Simulation summary

HSE03 predicts that Fr2AgGaF6 (Fm-3m) (+1.5% biaxial strain in the (111) plane) has an atomic volume of 18.6 A^3/atom.